RaCu2Cl6 in Immm
functional: HSE06
remark: doubtful: it relaxed to a cell whose proportions differ from the given one's by over 8%
DOS near EF (about ±0.2 eV): 0.157 states/eV per atom